1. Li3AlSe3 [P1]: r²SCAN ΔE_f -1.30 eV atom⁻¹
2. AgCdSb₂O₇ [Imma]: r²SCAN V/N 12.5 A^3/atom
3. LuAlO3 [R3c]: r2SCAN+rVV10 magnetic moment per atom 0.00 Bohr magnetons per atom
4. Si with 45% Ge, doped with 10^15.1 cm⁻³ Zn, grown at 700 °C with 10^−2 bar of hydrogen, annealed at 675 °C: VASP (PBEsol with hybrid band edges) (remark: in holes, at the solubility limit) doping limit in cm⁻³ (log10) 16.54
5. ²H at 150 °C in rhodium with 1000 parts per million of iridium impurity: PBE with harmonic solubility and trapping log10 of the apparent solubility constant in mol/(m³ Pa^(1/2)) -3.25
6. ZnTe with 10^16.7 copper dopant atoms per cubic centimetre, synthesized at 900 °C with the anion share set to 0.75: VASP (PBEsol) log10 of the p-type carrier density in 1/cm³ 18.96, acceptor depth 0.0622 eV, common logarithm of the compensating charge per cubic centimetre 12.6, log₁₀ solid solubility (cm⁻³) 20.39, supersaturation of the dopant -1.21 eV
7. Rh₃Ag/Rh(111) surface: VASP (RPBE) mean d-band energy -1.60 eV, minimum energy change for swapping with a second-layer atom 0.83 eV, overpotential for ORR 1.18 V, hydrogen overvoltage 0.26 V, dissolution potential U_diss 0.53 V
8. Ba₂Be₄Al₂O₉ [P-62c]: G0W0 from r2SCAN G0W0-corrected r2SCAN minimum direct band gap 6.62 eV, energy of the minimum direct gap above E_g in r²SCAN-based G₀W₀ 0.00 eV
9. (MeO)2GeMe2 precursor at a temperature of 200 °C: B3LYP-D3(BJ) saddle energies with OrbMol vibrations in transition-state theory log (base 10) of the selectivity factor for oxide 2.74
10. Ca₃Sb₂ [Pnma], Na_{Ca}: r2SCAN+rVV10, against HSE06's band edges E_C − E_D 1.34 eV
11. Ti₄Cd₅N₃ [P-3m1]: r²SCAN ρ_calc 7.45 g cm⁻³, decomposition energy (negative if stable) 35 meV atom⁻¹, cohesive energy 4.21 eV atom⁻¹, electronic DOS g(E_F) 0.50 per eV per atom
12. 0.5 µm of AlGaAs2, doped to 1e15 cm⁻³: diode avalanche simulation with ionisation coefficients from HSE06-matched PBE bands and PBE phonons V_(BR) 21.3 V
13. B2 ZrPd: r²SCAN ρ_calc 8.82 g cm⁻³, decomposition energy (negative if stable) 103 meV atom⁻¹, cohesive energy 5.47 eV atom⁻¹, electronic DOS g(E_F) 1.08 per eV per atom
14. CuAl2-type TiN₂(110): GGA-PBE specific surface energy 1.57 J/m2
15. YNiGe2 [Cmcm]: r²SCAN magnetic moment per atom 0.00 Bohr magnetons per atom
16. C: diamond with 3 C removed, in charge state −1, structure 017cdf: our DFT code (PBEsol) ΔE vs. initial structure 2.29 eV
17. Nb2SeS3 [Pm]: r2SCAN+rVV10 exfoliation energy 22.0 meV Å⁻²
18. LaO(OH) [Pnma]: r2SCAN+rVV10 V/N 13.1 A^3/atom
19. YCuS2 [Pnma]: r2SCAN+rVV10 magnetic moment per atom 0.00 Bohr magnetons per atom
20. Y₂NiCu [Pm-3m]: r²SCAN magnetic moment per atom 0.00 Bohr magnetons per atom
21. NaNbN2 [I-42d]: r²SCAN magnetic moment per atom 0.00 Bohr magnetons per atom
22. Pd₄InSb₃(101) [Imm2]: r2SCAN+rVV10 specific surface energy 1.11 J/m2
23. YZrTi2Si2 [P4/nmm], temperature: 1600: PET-OMat, by classical dynamics at 300 K linear thermal expansion coefficient at room temperature from molecular dynamics with a universal interatomic potential 9.7 ppm/°C
24. CsNa₂BN₂ [I4/mmm]: r²SCAN V/N 16.6 A^3/atom
25. PrPtP [P6₃/mmc]: r²SCAN V/N 20.7 A^3/atom
26. TaNb₄Te₂S₂ [Cm]: r²SCAN ΔE_f -0.69 eV atom⁻¹
27. ZrRhSi [Pnma]: r²SCAN ρ_calc 7.69 g cm⁻³, decomposition energy (negative if stable) -83 meV atom⁻¹, cohesive energy 6.43 eV atom⁻¹, electronic DOS g(E_F) 0.61 per eV per atom
28. ZnSO4 [Cmcm]: r²SCAN ρ_calc 4.03 g cm⁻³, decomposition energy (negative if stable) -52 meV atom⁻¹, cohesive energy 4.20 eV atom⁻¹ [lab value: ZnSO4 (Pnma): cohesive energy = 2389 kJ/mol, or 4.1267 eV per atom (atomisation enthalpy at 298 K); ZnSO4 (orthorhombic, Pnma): density = 3.8 g/cm³ (298 K)]
29. Hg recoil in GaP under −2% strain: GGA-PBEsol Frenkel-pair formation energy E_FP 4.85 eV, relaxation volume per defect pair -7.00 Å3
30. KPb₃F₇ [R3m]: r²SCAN ΔE_f -2.59 eV atom⁻¹
31. Ru₄SiAs [P2₁/m]: GGA-PBE magnetic moment per atom 0.00 Bohr magnetons per atom
32. Zn₂InNbO₆ [R3], ion: Mn4+: r2SCAN+U, scaled to measurement Mn⁴⁺ ²E line position calculated with r²SCAN+U 1.91 eV